Li-Si co-doped wurtzite GaN with 8.33% Li and 16.7% Si on the cation sites, stress-free, one quasi-random Ga36Si8Li4N48 cell, uniform polarization reversal through the layered hexagonal structure; DFT-LDA (remark: not checked against measurements); ferroelectric switching barrier 456.1 meV per formula unit; energy of the switched state relative to the initial state, with the dopant sites unchanged -1.3 meV per formula unit; half of the polarisation reversal 2P_s along the c-axis 141.5 μC/cm2
RuTi intermetallic (Pm-3m), diffusion of interstitial N, at the highest saddle for diffusion in three dimensions, N next to 2 Ti and 4 Ru; r2SCAN meta-GGA; vibrational quantum of N for the lower of two modes orthogonal to the reaction coordinate (rigid host) 48 meV; vibrational quantum of N for the higher of two modes orthogonal to the reaction coordinate (rigid host) 103 meV